Simulation summary

| Crystal | Space group | System | Functional | Remark | Result | measured |
|---|---|---|---|---|---|---|
| ordered In0.5Ga0.5S | P-6m2 | +2% equibiaxial strain in (0001) | PBE+D3(BJ) | - | unit-cell edge length a 3.808 angstrom; unit cell dimension c 15.63 angstrom; theoretical density 4.209 g/cc; average distance from each atom to its closest neighbor 2.464 angstrom; minimum distance from In to its nearest neighbors 2.515 angstrom; longest In–X distance (X = first-shell neighbor) 2.784 angstrom | - |
| Sc3Y2Al3N8 | Cm | -2.4% biaxial strain in (010), no Poisson relaxation | DFT (PBE) | - | orientationally averaged effective hole mass (harmonic average) 0.575 mₑ; E_strain 17.90 meV/atom; average in-plane normal stress (+ tensile, − compressive) -10.84 GPa | - |
| NaLaZr2O6 | Amm2 | - | DFT (PBEsol) | - | formation energy -3.21 eV per atom | - |
| Pb3Zr2TiO9 | Amm2 | -3% equibiaxial strain in (100) | r2SCAN+rVV10 | - | orientationally averaged effective hole mass (harmonic average) 0.667 mₑ; E_strain 20.61 meV/atom; average in-plane normal stress (+ tensile, − compressive) -8.645 GPa | - |
| B2 AlRu | - | - | DFT (PBE) | without LO-TO splitting | highest-frequency Γ mode without LO–TO splitting 311 1/cm | - |
| Li5NCl2 | R-3m | +0.75% uniaxial strain parallel to [1-100] | DFT (r2SCAN) | - | atomic volume 13.6 Å³/atom | - |
| ZrSi2O6 | C222 | at 8 GPa | DFT (r2SCAN) | - | calculated minimum vertical band gap 5.702 eV | - |
| Mg2PBr | P3m1 | - | HSE06@PBE | - | calculated E_g 2.62 eV | - |
| Pt4SiHf3 | Pm | - | TPSS | - | average DOS within approximately ±0.2 eV of the Fermi level 0.512 states/eV per atom | - |
| tetragonal SnO | - | +1% equibiaxial strain in (001) | DFT-LDA | - | average DOS within approximately ±0.2 eV of the Fermi level 0.037 states/eV per atom; E_strain 1.783 meV/atom; average in-plane normal stress (+ tensile, − compressive) 1.841 GPa | - |
| Ge3SSe2 | I4/mmm | - | PET-OMat-S (machine-learned potential) | - | atomic volume 21.9 Å³/atom | - |
| MgCdSe2 | R3m | - | PBE+D3(BJ) | - | calculated E_g 1.24 eV | - |
| 21R-SiC | R3m | +2% equibiaxial strain in (0001) | GFN1-xTB (tight binding) | - | electron effective mass m* 0.60 mₑ | unstrained SiC (α, P63mc): electron mass 0.6 m_e (averaged effective mass) |
| Ga2AlAs3 | P3m1 | -2.4% equibiaxial strain in (10-10) | DFT (PBE) | - | atomic volume 23.1 Å³/atom | - |
| NiCo5Pd2 | P3m1 | - | DFT-LDA | - | atomic volume 11.2 Å³/atom | - |
| TiAgCu2 | Fm-3m | - | PET-OMat-S (machine-learned potential) | - | polycrystalline shear modulus in the Voigt-Reuss-Hill approximation 38.91 GPa; modulus of elasticity (Hill average) 106.1 GPa; second-order elastic constant C11 144.9 GPa; second-order elastic constant C12 120.9 GPa; second-order elastic constant C44 80.66 GPa; VRH Poisson's ratio 0.363 | - |
| InSe | - | 2D sheet | PET-MAD-S 1.6 (machine-learned potential) | - | lowest ω_opt(Γ) (< 0 if imaginary) 33.56 1/cm | - |
| AlBN2 | Pmm2 | at 4 GPa | HSE06@PBE | - | calculated minimum vertical band gap 3.977 eV | - |
| LiNbO3-type ZnTiO3 | - | +1.5% uniaxial strain parallel to [1-100] | PBEsol0 | - | calculated E_g 5.22 eV | unstrained ZnTiO3 (R-3): band gap 3.1 eV |
| NaPb2LaTi4O12 | P-42m | - | vdW-DF-C09 | doubtful | orientationally averaged effective hole mass (harmonic average) 1.195 mₑ | - |
| ordered W0.25Mo0.75Ru | P-6m2 | - | MACE-MPA-0 (machine-learned potential) | - | second-order elastic constant C44 71.42 GPa; VRH Poisson's ratio 0.362; longitudinal sound velocity v_l (polycrystalline) 5.645 km s⁻¹; S-wave velocity of the polycrystalline material 2.627 km s⁻¹; Debye temperature (elastic) 357.7 K | - |
| Cd2Zn6S5Se3 | P3m1 | +0.5% equibiaxial strain in (11-20) | DFT (PBEsol) | - | ε_zz (z normal to the (11-20) plane) -0.454 % | - |
| TaPF | Cmmm | - | MACE-MPA-0 (machine-learned potential) | doubtful: it relaxed to a cell whose proportions differ from the given one's by over 8%; without LO-TO splitting | highest-frequency Γ mode without LO–TO splitting 455 1/cm | - |
| GdMn2Sb2 | P-3m1 | P = 6 GPa | DFT (PBE) | - | atomic volume 21.7 Å³/atom | - |
| Ruddlesden-Popper Ba2SnO4 | I4/mmm | -1.2% equibiaxial strain in (001) | DFT (PBE) | - | ε_zz (z normal to the (001) plane) 0.879 % | - |
| SrGa2As2 | P21/c | -1% biaxial strain in the (001) plane | DFT (PBEsol) | - | longest Sr–X distance (X = first-shell neighbor) 3.930 angstrom; ε_zz (z normal to the (001) plane) 0.889 % | - |
| ordered MoS0.5Se1.5 | P-3m1 | -1.5% equibiaxial strain in (0001) | r2SCAN+D3(BJ) | - | calculated minimum vertical band gap 1.654 eV | - |
| ZrMoCN | P3m1 | under +1.5% shear between [0001] and [11-20] | DFT (PBEsol) | - | average DOS within approximately ±0.2 eV of the Fermi level 0.686 states/eV per atom; Fermi velocity averaged over the Fermi surface 3.266 10⁵ m/s; E_strain 1.370 meV/atom; shear stress σ_s 2.541 GPa | - |
| LiHg3 | P6_3/mmc | +3.6% biaxial strain in (0001), no Poisson relaxation | WC | - | average DOS within approximately ±0.2 eV of the Fermi level 0.300 states/eV per atom | - |
| Mn2OSe | R-3m | - | DFT (PBEsol) | - | magnetic moment 0.00 Bohr magnetons per atom | - |
| AlB3As4 | Imm2 | - | PBE+D3(BJ) | doubtful: it relaxed to a cell whose proportions differ from the given one's by over 8% | calculated E_g 0.41 eV | - |
| MnFePtNi | Pmmm | -1.2% biaxial strain in the (001) plane | DFT-LDA | - | longest Pt–X distance (X = first-shell neighbor) 2.563 angstrom; ε_zz (z normal to the (001) plane) 1.174 % | - |